With HSE06, we obtain for Cl2Tl(001) surface (No. 88) (outermost layer Cl, subsurface Tl, from the bulk band edges) a CBM depth below vacuum of 4.95 eV. With HSE06, we obtain for CaO12Pt2Sr7(02-21) surface (No. 155) (outermost layer O, subsurface Sr2O (out of Sr2O2) and O, from the bulk band edges) a CBM depth below vacuum of 0.64 eV. With r²SCAN, we obtain for MoO3(10-1) surface (No. 7) (outermost layer a half-occupied layer of O, subsurface O, from the bulk band edges) a CBM depth below vacuum of 5.96 eV. Experiment gives MoO3 (Pnma) an electron affinity of 6.4 eV. Calculations on the (001) surface of Ba2SiS4 (Pnma) (ending in Ba over 2 S, BaS2, Si, Si and BaS, from the bulk band edges) with HSE06 yield a CBM depth below vacuum of 1.03 eV. Calculations on NiO4Se(112) surface (No. 63) (outermost layer O, subsurface O, from the bulk band edges) with r2SCAN+U yield a CBM depth below vacuum of 5.22 eV. Calculations on FNZr(100) surface (No. 14) (outermost layer F, subsurface Zr, from the bulk band edges) with HSE06 yield a CBM depth below vacuum of 5.27 eV. With r²SCAN, we obtain for Cu10Hg3S20Sn5Zn2(11-4) surface (No. 5) (outermost layer Cu10S10, subsurface Hg3Zn2Sn5S10, from the bulk band edges) a CBM depth below vacuum of 5.47 eV. Calculations on the (10-10) surface of CoSc7I12 (R-3) (ending in I over I, I (out of ScI), Sc (out of ScI), I, Sc, I, I, Sc and CoSc, from the bulk band edges) with r2SCAN+rVV10 yield a CBM depth below vacuum of 4.18 eV. With r²SCAN, we obtain for melilite-type Na2O7V2Zn(100) surface (outermost layer NaO, subsurface VO, from the bulk band edges) a CBM depth below vacuum of 2.30 eV. With r²SCAN, we obtain for the (010) surface of clinopyroxene ZnSiO3 (C2/c) (ending in Zn (out of ZnO2) over 2 O (out of ZnO2) and Zn, from the bulk band edges) a CBM depth below vacuum of 3.28 eV. With r²SCAN, we obtain for chalcopyrite BCuSe2(102) surface (outermost layer Se, subsurface Cu2B2Se2, from the bulk band edges) a CBM depth below vacuum of 3.31 eV. With HSE06, we obtain for the (010) surface of Cu2GeTeS2 (Imm2) (ending in Cu over S, from the bulk band edges) a CBM depth below vacuum of 4.08 eV.